With rev-vdW-DF2, we obtain for Cr2S2ClI in Pmm2 a mean atomic volume of 22.5 A^3/atom.
With mBEEF, we obtain for Sc2CoAs in Amm2 (remark: doubtful: it includes the strain energy of another functional's geometry) a heat of formation of -0.83 eV per atom.
Calculations on InGaZnO4 in R3m with B3LYP yield a computed min. direct gap of 3.277 eV. Experiment gives InGaZnO4 (R-3m) a band gap of 3.5 eV (single crystal).
Calculations on Mg3GaSn4 in Pmmm with DFT (PBEsol) yield a lowest zone-center optical phonon frequency (negative if imaginary) of 40.03 cm^-1.